DFT results

[HSE] Si vacancy near the SiO2/relaxed Si0.75Ge0.25(001) interface, z = 7.9 Å into Si0.75Ge0.25, with z = 0 at interface 1, site surrounded by 1 Ge and 3 Si nearest neighbours (remark: one site in one model; the defect moves or rebonds away from this site; this method missed its lab check): thermodynamic charge-state transition energy (0/-1) from the valence band top of Si0.75Ge0.25 = 0.43 eV, depth of the (0/-1) level below the Si0.75Ge0.25 conduction band minimum = 0.58 eV, ε(0/-1) − E_VBM, a-SiO2 = 4.60 eV, (0/-1) charge transition level below the CBM of amorphous SiO2 = 2.88 eV, thermodynamic charge-state transition energy (-1/-2) from the valence band top of Si0.75Ge0.25 = 0.72 eV, depth of the (-1/-2) level below the Si0.75Ge0.25 conduction band minimum = 0.29 eV